First-principles data

formula & space group & case & method & remark & result \\
\hline
titanium & P6$_{3}$/mmc, hexagonal & isolated [2$\bar{1}$$\bar{1}$0] nanowire with a diameter of 1.16 nm, made, 18 atoms per repeat, 300 K, current along the wire & RPBE on rescaled r2SCAN geometries & not checked against measurements; partly reconstructed from the ideal cut; a lower magnetic state may have been missed & ballistic conductance G$_{b}$ 9.19 G₀; G$_{ballistic}$/A 0.657 ×10¹⁵ S/m²; conductance per unit cross section relative to bulk in the ballistic limit 1.06; conductivity normalised by its bulk value at the same constant τ 0.672; ratio of majority-spin to total ballistic conductance 49 % \\
wurtzite aluminium nitride & - & Au substitutional on Al, net spin 1 μB at charge -1 and 0 μB at charge -2 & HISS & such values missed their lab check & PL band width W(0 K) for electron capture by the -1 state 0.45 eV \\